TaWMo4RuIr (Pmm2)
functional: optB88-vdW
remark: doubtful: it includes the strain energy of another functional's geometry
mixing enthalpy with respect to Pmmm W2Mo4RuIr and Pmmm Ta2Mo4RuIr: -2.977 meV atom⁻¹